Calculations on Ag₂Al₂TeS₃ [C2, monoclinic] with DFT-r2SCAN yield a density of 4.390 g/cm³, a mean distance to the nearest neighbour of 2.382 Å, a lattice constant a of 12.04 Å, a lattice constant b of 5.794 Å, a lattice constant c of 6.031 Å and a β of the conventional cell of 117.4 °.